{"compound": "Sn6Cu5Pd", "space_group": "P-3m1, trigonal", "method": "r²SCAN", "average DOS within approximately ±0.4 eV of the Fermi level [states/eV per atom]": 0.318}
{"compound": "V3WSi8", "space_group": "Immm", "method": "LDA", "average DOS within approximately ±0.4 eV of the Fermi level [states/eV per atom]": 0.378}
{"compound": "CoFe2Pt", "space_group": "P4/mmm", "system": "on the lattice of RuFe2Pt", "method": "PBE", "average DOS within approximately ±0.4 eV of the Fermi level [states/eV per atom]": 1.040, "maximum atom-resolved spin moment [μB]": 2.859}
{"compound": "Co3NiSi8", "space_group": "I4/mmm", "system": "+1% biaxial strain in the (001) plane", "method": "PBEsol", "average DOS within approximately ±0.4 eV of the Fermi level [states/eV per atom]": 0.275}
{"compound": "CuCeCaO4", "space_group": "Aem2, orthorhombic", "method": "PBEsol", "average DOS within approximately ±0.4 eV of the Fermi level [states/eV per atom]": 0.361}
{"compound": "Ti3MgSr4O10", "space_group": "I-4m2, tetragonal", "method": "PBEsol", "average DOS within approximately ±0.4 eV of the Fermi level [states/eV per atom]": 0.289, "total energy with respect to the Cm structure [meV per atom]": 77.87}
{"compound": "Co7Sc4Ge6", "space_group": "Im-3m, cubic", "system": "uniaxial [111] strain of -0.8%", "method": "rev-vdW-DF2", "average DOS within approximately ±0.4 eV of the Fermi level [states/eV per atom]": 0.574}
{"compound": "SnSi2", "space_group": "C2/m, monoclinic", "method": "SCAN", "average DOS within approximately ±0.4 eV of the Fermi level [states/eV per atom]": 0.128}
{"compound": "VMo3Se8", "space_group": "Pmm2, orthorhombic", "system": "sheared by +4.5% between the [001] and [010] axes", "method": "optB88-vdW", "average DOS within approximately ±0.4 eV of the Fermi level [states/eV per atom]": 0.303, "strain energy per atom [meV per atom]": 1.307, "shearing stress [GPa]": 0.396}
{"compound": "Nb3Ta4C7", "space_group": "R3m, rhombohedral", "system": "(0001) biaxial strain, ε = +2%", "method": "PBEsol", "average DOS within approximately ±0.4 eV of the Fermi level [states/eV per atom]": 0.337, "strain energy per atom [meV per atom]": 16.59, "average in-plane stress (tensile positive) [GPa]": 11.78}
{"compound": "Hf4Co4Ge7", "space_group": "I4/mmm, tetragonal", "system": "(001) biaxial strain, ε = -0.5%", "method": "r²SCAN", "remark": "doubtful: the average over energy may be far from the value at the Fermi level itself, and can even change the other way", "average DOS within approximately ±0.4 eV of the Fermi level [states/eV per atom]": 0.513}
{"compound": "ReMo2TiS8", "space_group": "Pmm2, orthorhombic", "system": "(010) biaxial strain, ε = -1%", "method": "GFN1-xTB (tight binding)", "average DOS within approximately ±0.4 eV of the Fermi level [states/eV per atom]": 0.587}